First-principles data

Q: What does GGA-PBEsol give for Mn substituting for Cu at the Σ5 (310)[001] symmetric tilt grain boundary in θ-CuAl2 (1.1 solute atoms per nm²) (remark: may include another fault beside the boundary; the solute's site lies off the boundary plane; the functionals differ on the solute's moment)?
A: The μ(Mn solute) is 1.67 μ_B.

Task: estimate the DFT-LDA result for the Mn_Al defect at the Σ9 (221)[1-10] symmetric tilt GB in CsCl-type RuAl (3.75 solute atoms per nm²) (remark: the solute's site lies off the boundary plane).
Answer: μ(Mn solute) 2.62 μ_B